{"formula": "Ni", "sg": "Fm-3m", "case": "densely packed step exposing a triangular microfacet (step B) on the (111) facet, 1 ML high, unreconstructed", "xc": "DFT (PBEsol)", "remark": "not checked against measurements; fitted to a few narrow terraces", "prefactor A of the repulsive energy per unit length A/w² between steps a distance w apart [meV Å]": 108}
{"formula": "Rh", "sg": "Fm-3m", "case": "ledge along [1-12] on the (110)-oriented surface, 1 ML high, unreconstructed", "xc": "r²SCAN+rVV10 on rescaled PBEsol geometries", "remark": "not checked against measurements; run without spin, though a magnetic state lies lower; not converged with the slab's thickness or the k-mesh; not resolved from the numerical error", "prefactor A of the repulsive energy per unit length A/w² between steps a distance w apart [meV Å]": 168}